{"formula": "Rh6CuGa5", "sg": "Cmmm", "xc": "r2SCAN", "interband ε_2 at 0.5 eV": 32, "interband ε_2 at 0.75 eV": 21, "interband ε_2 at 1 eV": 20, "interband ε_2 at 1.25 eV": 22, "interband ε_2 at 1.5 eV": 22, "interband ε_2 at 2 eV": 18}
{"formula": "NiPSe3", "sg": "#148", "xc": "r2SCAN+rVV10", "max. atomic-sphere spin moment m_s [μB]": 1.32}